Computed values

At the PBE level, tetragonal ordered Cd0.8Hg0.2S [I-4m2, #119] (+1.5% shear, axes [100] and [001]) shows a me* of 0.09 m_0.